First-principles data

With PBEsol, we obtain for Al substituting for Ge in CaPtGe [P21/c] (25% Al) a N(E) within ~0.4 eV of E_F of 0.345 states/eV per atom.
Calculations on Ba-site Sr (site 2 of 2) in nine-layer rhombohedral barium ruthenium trioxide (on 1 of 6 sublattice sites) with HSE06 yield a N(E) within ~0.4 eV of E_F of 0.330 states/eV per atom.
Calculations on AlCoFe4 [P4/mmm] with r2SCAN+rVV10 yield a N(E) within ~0.4 eV of E_F of 0.581 states/eV per atom, a spin polarization P close to the Fermi level of -48.61 % and a highest spin moment of any atom of 2.899 μ_B.
With LAK, we obtain for a neutral H interstitial defect in AlIrV6 [Pm-3] (cell size N_atoms = 32) a N(E) within ~0.4 eV of E_F of 0.805 states/eV per atom.
Calculations on TaVFe2P2 [Pmn21] with optB86b-vdW yield a N(E) within ~0.4 eV of E_F of 0.640 states/eV per atom.
Calculations on RuI3 [P-31m] with rVV10 yield a N(E) within ~0.4 eV of E_F of 1.030 states/eV per atom, a spin polarization P close to the Fermi level of -26.63 % and a highest spin moment of any atom of 0.514 μ_B.
Calculations on In-site Mg (site 1 of 6) in In6N3PAs2 [P3m1] (on 1 of 18 sublattice sites) with HSE06 yield a N(E) within ~0.4 eV of E_F of 0.119 states/eV per atom.
Calculations on a neutral vacancy on the vanadium sublattice (next to 3 C and 3 N) in VNb2CN2 [P3m1] (cell size N_atoms = 48) with PBEsol yield a N(E) within ~0.4 eV of E_F of 0.414 states/eV per atom.
Calculations on a neutral Ni self-interstitial in Al3NiY3 [P-1] (cell size N_atoms = 28) with r2SCAN+rVV10 yield a N(E) within ~0.4 eV of E_F of 0.745 states/eV per atom.
With vdW-DF, we obtain for a neutral Al antisite on the Nb site in AlCuNiNb [F-43m] (cell size N_atoms = 32) a N(E) within ~0.4 eV of E_F of 0.484 states/eV per atom.
With HSE06, we obtain for Ge-site Si (site 1 of 2) in Co6USc3Ge2 [P3m1] (with 16.7% silicon) a N(E) within ~0.4 eV of E_F of 0.514 states/eV per atom.
With HSEsol, we obtain for Co-site Cu (8-fold site) in Al2Co3Fe [P4/mmm] (on 1 of 12 sublattice sites) (remark: doubtful: the cells may be in different spin or electronic states, so their differences needn't come from the stated change) a N(E) within ~0.4 eV of E_F of 0.226 states/eV per atom, a spin polarization P close to the Fermi level of 18.06 % and a net spin magnetisation per cell of 24.71 μ_B.
Calculations on Mg-site Li in IrRuMgGe [F-43m] (on 1 of 8 sublattice sites) with optB88-vdW yield a N(E) within ~0.4 eV of E_F of 0.501 states/eV per atom.
Calculations on Ta-site Zr (site 1 of 2) in AlMoTa2N2 [P21/m] (on 1 of 8 sublattice sites) with rev-vdW-DF2 yield a N(E) within ~0.4 eV of E_F of 0.352 states/eV per atom.
Calculations on TaFe4Au [F-43m] with optPBE-vdW yield a N(E) within ~0.4 eV of E_F of 0.889 states/eV per atom, a spin polarization P close to the Fermi level of -23.65 % and a highest spin moment of any atom of 1.794 μ_B.
Calculations on a neutral Au antisite on the Sn site (next to 4 Au, 3 Sb and 3 Sn) in Sn2InAu2Sb [R3m] (cell size N_atoms = 24) with PBEsol yield a N(E) within ~0.4 eV of E_F of 0.387 states/eV per atom.